compound  space group  case  theory  remark  ΔE_sub [eV]
monoclinic MoO7SeZn2  P21, no. 4  As at the O position (As_O) (site 6 of 7), 1 in 28  r²SCAN+D3(BJ)  doubtful: it includes the strain energy of another functional's geometry  6.02
tetragonal ordered MgIn0.8Ga0.2  P4/mmm, no. 123  Cd at the In position (Cd_In) (site 2 of 2), 1 in 16  DFT-PBEsol  -  0.05
Fe3Te8  R-3  Cr substituting for Fe, 1 in 9  DFT-PBEsol  -  0.27
TiGa2F8  C2/m  Pb substituting for Ga, 1 in 6  DFT-PBEsol  -  1.59
rhombohedral Bi3Se4  R-3m, no. 166  Sn at the Bi position (Sn_Bi) (site 2 of 2), 1 in 12  HSE06+D3(BJ)  -  -0.61
alpha-quartz GeO2  -  Mo at the Ge position (Mo_Ge), 1 in 9  LAK  doubtful: it includes the strain energy of another functional's geometry  0.37
chalcopyrite CuGaTe2  -  Mo at the Ga position (Mo_Ga), 1 in 10  DFT-r2SCAN  -  2.43
Ni2AgIn  P-3m1  Sn substituting for In (6-fold site), 1 in 9  N12  doubtful: it includes the strain energy of another functional's geometry  -0.69
orthorhombic Mg3O8V2  Cmce, no. 64  Se at the O position (Se_O) (site 1 of 3), 1 in 16  LAK  doubtful: it includes the strain energy of another functional's geometry  5.78
monoclinic O7P2Pd2  C2/c, no. 15  Ga at the Pd position (Ga_Pd) (site 2 of 2), 1 in 8  r²SCAN+rVV10  doubtful: it includes the strain energy of another functional's geometry  -2.58
MoCo3Si5  I-4m2  Ir substituting for Co (next to 8 Si), 1 in 12  DFT-HSE06  -  -0.90
rhombohedral InLa3O  R-3m, no. 166  Tl at the In position (Tl_In), 1 in 7  DFT-PBEsol  -  0.17
monoclinic Sn4Sr  C2/c, no. 15  Pb at the Sn position (Pb_Sn) (11-fold site), 1 in 24  DFT-HSE06  -  -0.04
trigonal ordered Rb0.5K0.5AgTe  P-3m1, no. 164  Co at the Ag position (Co_Ag), 1 in 8  DFT-HSE06  doubtful: it includes the strain energy of another functional's geometry  0.38
monoclinic BaCu4P2  C2/m, no. 12  Se at the P position (Se_P), 1 in 10  DFT-r2SCAN  -  -0.36
orthorhombic Mg5Sb  Cmmm, no. 65  Li at the Mg position (Li_Mg) (site 2 of 3), 1 in 30  MACE-MPA-0 (machine-learned potential)  -  -0.37
PdSe2  Pa-3  Hf substituting for Pd, 1 in 8  PET-OMat-S (machine-learned potential)  -  -1.34
cubic Ba2HfMoO6  Fm-3m, no. 225  Cs at the Ba position (Cs_Ba), 1 in 8  DFT-PBEsol  doubtful  2.20
cubic Pt  Fm-3m, no. 225  substitutional Sn (Sn_Pt), 1 in 27  DFT-r2SCAN  doubtful  -1.45
rhombohedral C3Ti2W2  R3m, no. 160  Hf at the Ti position (Hf_Ti) (3-fold site), 1 in 8  PET-OMat-S (machine-learned potential)  -  0.10
ZrPt6Sn  P4/mmm  W substituting for Zr, 1 in 4  vdW-DF3-opt1  doubtful: it includes the strain energy of another functional's geometry  3.94
Rb2NaHgF6  Fm-3m  In substituting for Hg, 1 in 4  DFT-PBEsol  -  -6.00
rhombohedral NiPd3Se6  R3, no. 146  Br at the Se position (Br_Se) (site 1 of 2), 1 in 24  DFT-PBEsol  -  0.10
tetragonal Ag2BGaSe4  I-4, no. 82  Hg at the Ga position (Hg_Ga), 1 in 4  PBEsol+D3(BJ)  doubtful: it includes the strain energy of another functional's geometry  1.60
orthorhombic Ag2Cu3Pt  Pmmm, no. 47  Zn at the Ag position (Zn_Ag), 1 in 12  r²SCAN+D3(BJ)  -  -0.99
cinnabar-type CdTe  P3121  Ni substituting for Cd, 1 in 12  DFT-r2SCAN  -  1.50
tetragonal B2La2N3Ni2Y  I4/mmm, no. 139  S at the N position (S_N) (next to 1 B), 1 in 15  DFT-HSE06  -  0.87
trigonal In2NP  P3m1, no. 156  Si at the In position (Si_In) (site 2 of 6), 1 in 18  r²SCAN+D3(BJ)  doubtful: it includes the strain energy of another functional's geometry  -1.21
orthorhombic C4Si3Ti  Amm2, no. 38  Hf at the Ti position (Hf_Ti), 1 in 6  DFT-r2SCAN  -  0.66
tetragonal CuGaTa4  P4/mcc, no. 124  Nb at the Ta position (Nb_Ta), 1 in 16  SevenNet-0 (machine-learned potential)  -  -0.04
orthorhombic ordered Si0.5Sn0.5  Pmna, no. 53  Al at the Sn position (Al_Sn), 1 in 16  DFT-PBEsol  -  -0.09
Te4O9  R-3  Ag substituting for Te (6-fold site), 1 in 8  r²SCAN+D3(BJ)  -  7.25